r²SCAN-D4//ωB97X-D3(BJ) gives the reactant complex of the gas-phase abstraction Ir(MeCp)(chd) + Cl → Ir(cyclo[CH2CHCHCHCHCH])(MeCp) + HCl (doublet; chd: 1,3-cyclohexadiene) (remark: not checked against measurements) a ΔH(298 K) relative to separated reactants of -174.8 kJ mol⁻¹.
DD-PBE0 on HSE06 geometries gives the complex formed by B at the Al position and a native N interstitial (B_Al–Nᵢ) in aluminum nitride (AlN) (charge +1, spin 1, about Cs symmetry, nucleus: Al with 4 N at 1.84 to 2.02 Å, 2.02 Å from the atom with the most spin) (remark: the ground state is unsure) a ²⁷Al C_Q of 19.0 MHz and a N↑ − N↓ in the atom's Voronoi cell of 0.021 electrons.
harmonic transition-state theory on rev-vdW-DF2 gives the reaction Al(CH3CH(CH2)CH3)2I* → Al(CH3CH(CH2)CH3)2* + I* on Al-terminated Al3Ti(110) (remark: this method missed its lab check on barriers; no saddle, as the path falls straight to the products; further bonds break past the saddle) a log10 k_fwd (s⁻¹) at 200 °C of 12.5, a log10 k_fwd (s⁻¹) at 300 °C of 12.4, a log10 k_fwd (s⁻¹) at 400 °C of 12.4 and a log10 k_b (s⁻¹ per site, unit coverages) at 300 °C of 10.2.
a mean-field microkinetic model on rev-vdW-DF2 (worse than guessing on published processes) gives thermal ALD of Ni2Al3 on Al-terminated Ni2Al3(10-11) from Ni(tmeda)Cl2, then Al(CH3)2Cl, then H2 (doses: 10 Pa for 2 s then 100 Pa for 10 s then 100 Pa for 10 s, with 5 s purges, tmeda: tetramethylethylenediamine) (remark: this model missed its lab check; the precursor already loosens a ligand as it lands; the model has no sink for the precursor's carbon, so any that stays limits growth; self-limited growth, with solid C favoured; the amount may depend on the film's assumed reach) a net Al growth per cycle at 400 °C of 25 atoms/nm² and a net Ni growth per cycle at 400 °C of 16 atoms/nm².
DFT-HSE06 gives an O vacancy with 2 neighboring O replaced by 2 N, near the a-SiO₂/a-InGaZnO₄ interface (in the amorphous InGaZnO₄, 1.3 Å away from interface 1) (remark: one site in one model; a metastable level; the glass itself may hold the carrier; the defect moves or rebonds away from this site; a nearby site is lower; a lower state of another sort isn't counted; includes a wider rearrangement of the stack; an unsure charge correction; this method missed its lab check) a (+5/+4) charge transition level above the VBM of amorphous InGaZnO₄ of 2.55 eV.
RPBE//rev-vdW-DF2 gives the reaction Co(Me-amd)2* → Co(CH3NC(CH2)NCH3)(Me-amd)* + H* on Si-terminated CoSi2(111) precovered with 8.1 H per nm² (1.49 nm² cell, Me-amd: N,N'-dimethylacetamidinate) (remark: the layer has a lower arrangement that the search missed) a transition-state energy relative to the gas-phase reactant of -0.08 eV.
r²SCAN+rVV10 gives the reaction Si-O + HBr → Si-Br + H-O of one molecule with one Si-O bond in vitreous Hf₂Si₂O₅N₂ (product structure, for one Si–O bond (1.61 Å, Si–O–Si angle 176°) chosen for a low-lying TS, with 3 O and 1 N around the attacked Si and 2 Si around the leaving O) (remark: a learned potential made the glass; other bonds change too; the attacked bond doesn't fully break) a distance between the attacked Si and the leaving O of 1.81 Å, a distance of the molecule's bromine atom from the attacked silicon atom of 2.54 Å, a Br(molecule)–H(transferred) distance of 2.19 Å and a distance between the leaving-group oxygen and the transferring hydrogen of 1.00 Å.
r²SCAN+rVV10//rev-vdW-DF2 predicts that the reaction Al(C2H5)2* + CuI* → Al(C2H5)2I* + Cu* on Al/Cu-terminated θ-CuAl2(101) (remark: this method puts whole depositions too far uphill; a bond is so stretched that an adsorbate may be little more than its pieces) has a ΔE_rxn (species adsorbed separately) of -0.21 eV.
DFT-r2SCAN predicts that the complex formed by Mg at the Si position and Mg at the Si position (Mg_Si–Mg_Si) in β-silicon nitride (defect charge of -2) (remark: such values missed their lab check) has an initial-state shift in N 1s core-electron binding energy (ΔCEBE) from its perfect-crystal value, for a single atom 3.2 Å from the defect center of -2.44 eV, an initial-state shift in Si 2p core-electron binding energy (ΔCEBE) from its perfect-crystal value, for a single atom 3.2 Å from the defect center of -0.90 eV, an initial-state ΔE_B(Si 2p) w.r.t. perfect crystal (avg. of 2 atoms at r = 3.3 Å from defect center, lower-valued of 2 site types at this r) of -1.38 eV, an initial-state Si 2p core-level shift (CLS, binding-energy scale) from pristine bulk for one atom in the shell 3.3 Å from the defect center, higher in value of the shell's 2 site classes of -0.93 eV, an initial-state shift in Si 2p core-electron binding energy (ΔCEBE) from its perfect-crystal value, for a single atom 3.7 Å from the defect center of -1.44 eV and an initial-state shift in Si 2p core-electron binding energy (ΔCEBE) from its perfect-crystal value, for a single atom 4.4 Å from the defect center of -1.27 eV.
LAK on r²SCAN geometries gives an O atom (bonded to 2 In and 2 Ga; to 1 In, 1 Ga and 1 Zn without the defect; 2.94 Å from the defect) at an O vacancy with one H 3.4 Å away (charge -1; as H on metal; the missing O was bonded to 2 In, 1 Ga and 1 Zn; the metals nearest to the vacant site are In at 1.5 Å, In at 1.8 Å, In at 2.6 Å, In at 2.8 Å and Ga at 3.4 Å) in amorphous multicomponent oxide with In, Ga and Zn cations in a mole ratio of 2:3:1 (remark: such values missed their lab check; a learned potential made the glass; metals trap two of the electrons, and in HSE06 such forms are almost never as stable as charge +1) an oxygen-17 quadrupolar coupling C_Q of 3.43 MHz.
ωB97M-V/SMD//B3LYP-D4 gives water-induced Ge–Ge bond scission in the Ge(GeH₃)(OH)₂-GeH₃ cluster model of germanium in aqueous solution (4 additional explicit water molecules, pure water, associative mechanism) (remark: this method missed its lab check; in ωB97M-V/SMD it lies below a neighboring minimum, so is no barrier from that side) a relative Gibbs free energy of TS1 (Ge-O bond forming and 2 H transfers, 25 °C, separated reactants set to zero) of 95.6 kJ mol⁻¹, a G_rel of the second TS (Ge–Ge bond rupture, 25 °C, zero at the isolated reactants) of 132.6 kJ mol⁻¹ and a Gibbs free energy of TS3 (H transfer) relative to the separated reactants at 25 °C of 131.0 kJ mol⁻¹.
DFT-HSE06 gives P42/nmc tetragonal Hf₀.₅Zr₀.₅O₂ containing 9.38% scandium and 9.38% phosphorus on the metal sites (zero external stress, random alloy modelled by one Hf₁₃Zr₁₃Sc₃P₃O₆₄ SQS) (remark: not checked against measurements; the tetragonal cell is distorted, and is tetragonal only on average) a minimum pseudocubic lattice parameter of 5.029 Å, an intermediate edge length of the pseudocubic cell of 5.121 Å and a largest pseudocubic lattice parameter of 5.179 Å.
DFT-PBEsol gives interstitial Ni in wurtzite ZnO [P63mc] (charge +2, 2 unpaired electrons) a Ni–O interatomic distance (3 closest O neighbours) of 2.04 Å, a Ni–O stretching force constant for the 3 nearest O neighbors of 4.1 eV/Å², an interatomic distance r between Ni and its 4th–6th closest O atoms of 2.29 Å, a k_stretch(Ni–O) for the 4th–6th nearest O of -0.2 eV/Å², a Ni–Zn interatomic distance (3 closest Zn neighbours) of 2.37 Å and a Ni–Zn stretching force constant for the 3 nearest Zn neighbors of 6.3 eV/Å².
DFT (LDA) gives monoclinic HfO₂ (P21/c) alloyed with Ca and W at 3.12% and 3.12% of the metal sites, respectively (zero external stress, random alloy modelled by one Hf₃₀CaWO₆₄ SQS) a mean strain-clamped static permittivity, electronic plus ionic of 18.0, a minimum principal value of the static relative permittivity tensor at fixed strain of 14.6, an intermediate principal low-frequency dielectric constant at constant strain, ionic plus electronic of 18.7 and a highest principal static relative permittivity at constant strain of 20.6.
r²SCAN+rVV10 gives an isolated Sn adatom on fully H-terminated diamond(111), one H per top C atom (remark: this method missed its lab check on barriers; the search for paths was incomplete) a lowest-barrier direction's hop activation energy of 0.030 eV.
r²SCAN on r²SCAN+rVV10 geometries gives a Hf atom (bonded to 4 N, and to O and F of the surface) of intact adsorbed Hf(NMe2)4 on fluorinated monoclinic HfO2(001), with 7.6 bridging F per nm² (coverage 0.95 per nm²) (remark: one of several forms of this termination; the surface is metastable, as it has a lower form) a Q_Bader of Hf (ground state) of 2.46 e, an atoms-in-molecules (AIM) charge on Hf with the core vacancy present and its charge counted of 2.49 e and an extra electrons in the adsorbate's Bader volumes with the core hole relative to the ground state (overestimate of charge transfer) of 0.24.
ωB97X-D3(BJ) gives gaseous MoO(CH2CHCHCH2)2 an electric dipole magnitude of 2.33 D.
DD-r²SCAN predicts that the complex formed by a substitutional In impurity and an interstitial H atom (In_Ge–Hᵢ) in germanium (Ge) (minimum-energy configuration at every charge state) has a minimum principal component of the elastic dipole tensor for q = 0 (positive = expansive) of 8.6 eV, a median of the three elastic dipole tensor eigenvalues for the defect with charge 0 (positive when the crystal tends to expand) of 9.4 eV and a maximum eigenvalue of the elastic dipole tensor P_ij for q = 0 (positive = expansive) of 10.5 eV.
LAK on r²SCAN geometries predicts that Zn₂SnO₄ (P₄₁₂₂):W_Sn 25%, 3.1×10²¹ cm⁻³ (periodically repeated neutral dopants, lattice constants fixed at the undoped r2SCAN values, no SOC) (remark: not checked against measurements; dopant states pin the Fermi level, so the carrier count is an estimate) has a doping-induced valence-band-edge shift ΔE_v for the lowest split component (majority spin) of -0.202 eV, a spectral weight of the lowest level of the split valence band edge (majority spin) of 22 %, a ΔE_VBM (doped − undoped, 2nd-lowest sublevel, maj. spin) of 0.014 eV and a 2nd-lowest E_v sublevel spectral weight (majority spin) of 73 %.
DD-PBE0 on HSE06 geometries gives Hg at the Si position (Hg_Si) in zinc blende Si₀.₅Ge₀.₅ (an ordered alloy, charge -1, spin 1/2, about Cs symmetry, nucleus: Ge with 3 Si at 2.37 to 2.38 Å and 1 Hg at 2.63 Å, with the most spin) (remark: sensitive to the k-mesh) a N↑ − N↓ in the atom's Voronoi cell of 0.241 electrons.
r²SCAN+rVV10 gives the band of the antisymmetric C-H stretch of CH2 bonded to C and Zn (one mode per cell) at the reacting site after the step O-SiMe3* + ZnEt2 → O-ZnEt* + SiMe3Et (earlier: SiMe3(NMe2) binds at O-H and loses NMe2 as HNMe2) on SiO₂(101) (α-cristobalite, 4.9 single silanols/nm²) (1.6 nm² surface cell) (remark: such values missed their lab check in r2SCAN+rVV10; the product may have lower forms) a harmonic normal-mode frequency of 3032 1/cm, an anharmonic wavenumber ν̃_anh (Morse approximation) of 2899 1/cm and a harmonic frequency ω of the deuterated analog (D for H) of 2240 1/cm.
LAK with a full core hole on r²SCAN geometries predicts that an O atom (neighbours In at 2.06 Å (which has 6 O), In at 2.08 Å (5 O), Zn at 2.09 Å (5 O), Zn at 2.20 Å (5 O)) in amorphous multicomponent oxide with In, Ga and Zn cations in a mole ratio of 2:1:2 (pristine structure from quench run 5, 1 eV line broadening, absolute energy scale set by the measured peak of ZnO) (remark: such values missed their lab check; a learned potential made the glass) has an O K-edge absorption threshold (taken at a cross-section of 0.25 Mb) of 531.38 eV, a center of mass of the O K-edge XAS spectrum between 528 and 548 eV of 538.49 eV, an energy of the 1st of 3 peaks in the oxygen K-edge X-ray absorption spectrum of 534.6 eV, an O K-edge absorption peak energy (2nd of 3 peaks) of 537.9 eV and an O K-edge absorption peak energy (3rd of 3 peaks) of 540.6 eV.
G0W0@ωB97X-D3(BJ)//ωB97X-D3(BJ) predicts that gaseous Fe(CO)5 (name: pentacarbonyliron) (remark: not checked against measurements) has an electron binding energy of occupied level 1, numbered downward from the highest with degenerate levels taken together of 8.3 eV, an electron binding energy of occupied level 2, numbered downward from the highest with degenerate levels taken together of 9.7 eV, an electron binding energy of occupied level 3, numbered downward from the highest with degenerate levels taken together of 14.7 eV, an electron binding energy of occupied level 4, numbered downward from the highest with degenerate levels taken together of 14.9 eV, an electron binding energy of occupied level 5, numbered downward from the highest with degenerate levels taken together of 15.0 eV and an electron binding energy of occupied level 6, numbered downward from the highest with degenerate levels taken together of 15.9 eV.
HISS gives the complex formed by Ca at the Ga position and a vacancy on the Ga sublattice (Ca_Ga–V_Ga) in monoclinic gallium(III) oxide (4-fold O-coordinated Ga site (mean distance 1.84 Å) and 6-fold O-coordinated Ga site (mean distance 2.00 Å), total magnetic moment 1 μB for q = -1 and 0 μB for q = -2) (remark: one charge is never the lowest (negative U); this method missed its lab check) a double acceptor level (2-/-) above E_v of 3.15 eV and a double acceptor level (2-/-) below E_c of 2.24 eV.
LAK on r²SCAN geometries gives an O atom (bonded to 1 In and 2 Zn; 2.59 Å from the defect) at interstitial H (charge -1; as H on metal; nearest metals In at 1.9 Å, Zn at 2.0 Å, In at 2.2 Å, In at 3.2 Å and In at 3.2 Å) in amorphous In-Zn-O with In:Zn = 1:2 (remark: such values missed their lab check; a learned potential made the glass; usually not the lowest form at this charge) an oxygen-17 quadrupolar coupling C_Q of 3.19 MHz.
HSE06 ΔSCF on r²SCAN+rVV10 geometries gives a C atom (in CH3; bonded to 3 H, and to Ti of the surface; one of 2 alike) of the adsorbed product of the step AlMe2* → AlMe* + Me* (earlier: AlMe3 monomer dissociates at its bond to Me) on clean anatase TiO₂(101) surface (surface concentration Γ = 0.86 nm⁻²) (remark: its lab check passed, but had no case like this; the product may have lower forms) a C 1s binding energy (referenced to the vacuum level of the adsorbate-free surface, calibrated to one measured line) of 288.04 eV.
BEEF-vdW on rev-vdW-DF2 geometries predicts that an ordered monolayer of the carboxylic acid C5H10O2 (R-COOH → RCOO* + ½ H2, R = butyl) on bare Cu(110) (remark: this kind of calculation missed its lab check) has a surface density that minimises the energy per adsorbed molecule (3.72, 4.46 and 5.58 compared) of 4.46 molecules/nm².
DD-PBE0 on HSE06 geometries predicts that Ga on Al's site next to a vacancy of O in α-Al2O3 [R-3c] (charge -1, spin 1/2, about C1 symmetry, nucleus: Al with 5 O at 1.87 to 2.02 Å, 2.59 Å from the atom with the most spin) has a ²⁷Al C_Q of -7.92 MHz and a N↑ − N↓ in the atom's Voronoi cell of 0.233 electrons.
DFT-r2SCAN predicts that an O atom (bonded to 1 In, 1 Ga and 2 Zn; 2.91 Å from the defect) at an O vacancy holding one H (charge -1; as H on metal; the missing O was bonded to 1 In, 1 Ga and 2 Zn; nearest metals In at 1.7 Å, Zn at 2.1 Å, Zn at 2.2 Å, Ga at 2.6 Å and Ga at 3.5 Å) in amorphous In-Ga-Zn oxide (In:Ga:Zn = 1:1:2) (remark: not checked against measurements; a learned potential made the glass; metals trap two of the electrons, and in HSE06 such forms are almost never as stable as charge +1; without the cell's charged background, about 0.2 eV higher per unit of positive charge; with the core hole its sign may differ) has an initial-state O 1s binding energy relative to the average for oxygen in the defect-free film of -0.26 eV and an initial-state O 1s core-level binding energy shift relative to the same atom in the defect-free structure of -0.39 eV.
r²SCAN+rVV10 predicts that Pt at the Ge position (Pt_Ge) in cristobalite-like germanium diselenide [I4̄2d, #122] has a Q_Bader(Pt), q = +1 of 0.09 e, a Q_Bader(Pt), q = -1 of 0.05 e, a Q_Bader(Pt), q = -2 of -0.03 e, a Q_Bader(Pt), q = -3 of 0.08 e and a Q_Bader(Pt), q = -4 of 0.11 e.
harmonic transition-state theory on r²SCAN+rVV10//rev-vdW-DF2 gives the reaction HfCp2N* + H* → HfCpN* + CpH* on Hf/N-terminated HfN(100) (remark: the same calculation in rev-vdW-DF2 missed its lab check on barriers; the saddle is only one stage's, and another may be higher; the barrier may be far too high, as the path may not begin at the reactant's lowest pose; DFT didn't follow the whole path) a log10 k_b (s⁻¹ per site, unit coverages) at 300 °C of -2.2.
optB88-vdW//rev-vdW-DF2 predicts that the surface step Al(CH₃)₂(ads) → Al(CH₃)(ads) + CH₃(ads) on Al/Rh-terminated RhAl(110) with a preadsorbed C coverage of 8.9 nm⁻² (supercell area of 1.01 nm²) (remark: this method puts whole depositions too far uphill; the surface itself rearranges; the layer rearranges into a lower form than its reference; the layer has a lower arrangement that the search missed; may include a further rebuilding of the surface; the layer is metastable) has a ΔE_rxn (species adsorbed separately) of -0.53 eV.